1. pre-reactive complex for the protonolysis reaction W(NH2)2F4 + NH3 → W(NH2)3F3 + HF in the gas phase, singlet: ωB97X-D3(BJ) r_H–F (bond formed during the reaction) 2.21 Å, Mayer bond order of the H–F bond formed in the reaction 0.00
2. gas-phase reaction PtH2F4 + H2 → PtH3F3 + HF: ωB97X-D3(BJ) length of the newly formed H–F bond in the second product 0.93 Å, Mayer bond order of the new H-F bond in the second product 0.97
3. entrance-channel complex of the protolysis HfF4(g) + (CH3)3CNH2(g) → Hf((CH3)3CNH)F3(g) + HF(g), singlet: ωB97X-D3(BJ) r_H–F (bond formed during the reaction) 2.53 Å, Mayer bond order of the H–F bond formed in the reaction 0.00
4. the transition state of the gas-phase protolysis MoCl2F4 + HCl → MoCl3F3 + HF, singlet path: ωB97X-D3(BJ) bond-forming H···F distance 1.24 Å, Mayer bond order between the bond-forming H and F atoms 0.33